{"formula": "low-density non-crystalline InGaZnO4 (mass density 4.75 g/cm³)", "case": "Ga atom (neighbours O at 1.83, 1.85 and 1.86 Å; H at 1.69 Å; nearest metal In at 2.97 Å; 1.69 Å from the defect) at an O vacancy holding two H (charge +2; as one H on metal and a hydroxyl; the missing O was bonded to 2 In, 1 Ga and 1 Zn; nearest metals Ga at 1.9 Å, In at 2.2 Å, In at 2.6 Å, Zn at 2.6 Å and Zn at 3.5 Å)", "xc": "HSE06 on r2SCAN geometries", "remark": "such values missed their lab check; a learned potential made the glass", "nuclear quadrupole coupling constant C_Q of ⁷¹Ga [MHz]": 16.4, "quadrupole asymmetry parameter η": 0.20}